formula; case; functional; remark; core-level Ru 3d5/2 binding energy (from the Fermi level, calibrated to one measured line) [eV]; core-level Ru 3d5/2 binding-energy shift (relative to the substrate's own line) [eV]
Ru(0001) surface with a 1/4 ML p(2×2) oxygen adlayer in hcp hollow sites; "surface Ru atom (bonded to O and 9 Ru, and to Cl of the adsorbate; 1.1 Å below the adsorbate-free surface's top heavy atom; one of 2 alike) beside intact adsorbed BCl3, at a coverage of 0.99/nm²"; PBEsol ΔSCF on r²SCAN+rVV10 geometries; "its lab check passed, but had no case like this; at best metastable, as a reacted form is lower"; 280.11; 0.12